[rev-vdW-DF2//r2SCAN+rVV10] methylated amorphous SiO2 (a model of SiOCH), with 2.8 Si-CH3 and 1.4 OH per nm², (2,4-dimethylpentadienyl)(ethylcyclopentadienyl)ruthenium adsorbed on a full inhibitor layer of bis(dimethylamino)dimethylsilane (bound by SiMe2(NMe2)2 + H* → SiC4H12N* + C2H7N; 0.7 per nm²), 1.45 nm² cell (remark: not checked against measurements; one patch of a glass that a learned potential made; the slab may have a lower form): adsorption energy for molecular (undissociated) adsorption, negative if favorable = -0.66 eV